hcp Li [P63/mmc] by PBEsol => Debye temperature Θ_D from the average sound velocity 390.6 K [experiment: Debye temperature = 355 K (hcp, calorimetric)]
C3 Si2 Ti1 [No. 119] by PBEsol => Debye temperature Θ_D from the average sound velocity 722.0 K